Computed values

1. process e⁻ + MoCl5(hmds)(g) → MoCl5(g) + hmds⁺(g, rearranged) + 2 e⁻, hmds: bis(trimethylsilyl)amido: ωB97M-V//ωB97X-D3(BJ) (remark: not checked against measurements) reaction threshold energy from thermochemistry at 0 K 6.90 eV
2. gas-phase dissociative ionization e⁻ + Ni(vtms)(CO)3 → Ni(CO)3 + SiMe3(vinyl)⁺ + 2 e⁻, vtms: vinyltrimethylsilane: PBE0-D3(BJ)//ωB97X-D3(BJ) (remark: not checked against measurements; the double hybrid and the other functionals disagree) reaction threshold energy from thermochemistry at 0 K 9.70 eV
3. the gas-phase dissociative electron attachment e⁻ + SbCl3(SMe2) → SbCl2(SMe2)⁻ (as loosely held pieces) + Cl: ωB97M-V//ωB97X-D3(BJ) (remark: not checked against measurements; a ground state's spin is unsure) reaction threshold energy from thermochemistry at 0 K 1.50 eV
4. gas-phase ion-pair formation e⁻ + ScCl2(NEtMe) → ScCl(NEtMe)⁺ + Cl⁻ + e⁻: CCSD(T)//ωB97X-D3(BJ) (remark: not checked against measurements) reaction threshold energy from thermochemistry at 0 K 7.59 eV
5. gas-phase dissociative ionization e⁻ + Ni(CO)2(CNMe) → Ni(CO)2⁺ + CNMe + 2 e⁻, CNMe: methyl isocyanide: CCSD(T)//ωB97X-D3(BJ) (remark: not checked against measurements; a large triples correction) reaction threshold energy from thermochemistry at 0 K 9.54 eV
6. the gas-phase dissociative ionization e⁻ + SeMe(OSiMe3) → SeMe + OSiMe3⁺ (rearranged) + 2 e⁻: ωB97M-V//ωB97X-D3(BJ) (remark: not checked against measurements) reaction threshold energy from thermochemistry at 0 K 8.71 eV
7. gas-phase dissociative ionization e⁻ + Nb(SiMe3)Cl4 → Nb(SiMe3)Cl3 + Cl⁺ + 2 e⁻: r2SCAN-D4//ωB97X-D3(BJ) (remark: not checked against measurements) reaction threshold energy from thermochemistry at 0 K 16.54 eV
8. the gas-phase dissociative ionization e⁻ + MnCp(CO)(PH3) → MnCp(PH3) + CO⁺ + 2 e⁻: ωB97M-V//ωB97X-D3(BJ) (remark: not checked against measurements; a ground state's spin is unsure) reaction threshold energy from thermochemistry at 0 K 15.28 eV
9. gas-phase dissociative ionization e⁻ + CoEt(CO)4 → Co(CO)4 + C2H5⁺ + 2 e⁻: r2SCAN-D4//ωB97X-D3(BJ) (remark: not checked against measurements; the double hybrid and the other functionals disagree) reaction threshold energy from thermochemistry at 0 K 9.84 eV
10. gas-phase dissociative electron attachment e⁻ + Ti(NHtBu)(OMe)3 → Ti(OMe)3⁻ + NHtBu: r2SCAN-D4//ωB97X-D3(BJ) (remark: not checked against measurements) reaction threshold energy from thermochemistry at 0 K 3.37 eV
11. the gas-phase ion-pair formation e⁻ + CrO2(OiPr)2 → CrO(OiPr)2⁺ + O⁻ + e⁻: B2GP-PLYP-D3(BJ)//ωB97X-D3(BJ) (remark: not checked against measurements; the double hybrid and the other functionals disagree; spin-contaminated) reaction threshold energy from thermochemistry at 0 K 13.07 eV
12. gas-phase dissociative electron attachment e⁻ + NbCl5(NHMe2) → NbCl4(NHMe2) + Cl⁻: B2GP-PLYP-D3(BJ)//ωB97X-D3(BJ) (remark: not checked against measurements) reaction threshold energy from thermochemistry at 0 K -0.48 eV
13. gas-phase dissociative ionization e⁻ + TeH(NEt2) → TeH⁺ + NEt2 + 2 e⁻: r2SCAN-D4//ωB97X-D3(BJ) (remark: not checked against measurements) reaction threshold energy from thermochemistry at 0 K 10.46 eV
14. gas-phase ion-pair formation e⁻ + MoCl4(thf)2 → MoCl3(thf)2⁺ + Cl⁻ + e⁻, thf: tetrahydrofuran: r2SCAN-D4//ωB97X-D3(BJ) (remark: not checked against measurements) reaction threshold energy from thermochemistry at 0 K 5.63 eV
15. gas-phase dissociative ionization e⁻ + Hf(OMe)3(OSiMe3) → Hf(OMe)2(OSiMe3) + OCH3⁺ (rearranged) + 2 e⁻: PBE0-D3(BJ)//ωB97X-D3(BJ) (remark: not checked against measurements) reaction threshold energy from thermochemistry at 0 K 12.30 eV
16. the gas-phase dissociative electron attachment e⁻ + SnCl3(NCO) → SnCl2(NCO) + Cl⁻: CCSD(T)//ωB97X-D3(BJ) (remark: not checked against measurements) reaction threshold energy from thermochemistry at 0 K 0.11 eV
17. the gas-phase dissociative ionization e⁻ + In(OH)(Me-amd)2 → In(Me-amd)2⁺ + OH + 2 e⁻, Me-amd: N,N'-dimethylacetamidinato: PBE0-D3(BJ)//ωB97X-D3(BJ) (remark: not checked against measurements) reaction threshold energy from thermochemistry at 0 K 8.59 eV
18. the gas-phase dissociative electron attachment e⁻ + SeH(hmds) → SeH⁻ + hmds, hmds: bis(trimethylsilyl)amido: B2GP-PLYP-D3(BJ)//ωB97X-D3(BJ) (remark: not checked against measurements) reaction threshold energy from thermochemistry at 0 K 0.55 eV
19. gas-phase dissociative electron attachment e⁻ + TiCl3(hfac) → TiCl2(hfac)⁻ + Cl, hfac: hexafluoroacetylacetonato: B2GP-PLYP-D3(BJ)//ωB97X-D3(BJ) (remark: not checked against measurements) reaction threshold energy from thermochemistry at 0 K 0.36 eV
20. gas-phase dissociative ionization e⁻ + Rh(NMe2)2 → Rh(NMe2)⁺ + NMe2 + 2 e⁻: CCSD(T)//ωB97X-D3(BJ) (remark: not checked against measurements; a large triples correction; a ground state's spin is unsure) reaction threshold energy from thermochemistry at 0 K 9.80 eV
21. the gas-phase dissociative electron attachment e⁻ + MoMe6 → MoMe5⁻ + CH3: CCSD(T)//ωB97X-D3(BJ) (remark: not checked against measurements) reaction threshold energy from thermochemistry at 0 K -0.10 eV
22. dissociative ionization of gaseous Cr(C6H6) by electron impact yielding Cr⁺ + C6H6 + 2 e⁻: r2SCAN-D4//ωB97X-D3(BJ) (remark: not checked against measurements) reaction threshold energy from thermochemistry at 0 K 7.63 eV
23. gas-phase ion-pair formation e⁻ + CrCp(OH) → CrCp⁺ + OH⁻ + e⁻: B2GP-PLYP-D3(BJ)//ωB97X-D3(BJ) (remark: not checked against measurements) reaction threshold energy from thermochemistry at 0 K 8.99 eV
24. gas-phase dissociative ionization e⁻ + BBr3(NHMe2) → BBr3⁺ + HNMe2 + 2 e⁻: PBE0-D3(BJ)//ωB97X-D3(BJ) (remark: not checked against measurements) reaction threshold energy from thermochemistry at 0 K 11.67 eV